Calculated properties

r²SCAN gives ordered NiGa0.5Al0.5 (No. 225) a mean net atomic charge of Ni from Bader analysis of -1.03 e, a mean net atomic charge of Ga from Bader analysis of 0.19 e and a mean net atomic charge of Al from Bader analysis of 1.88 e.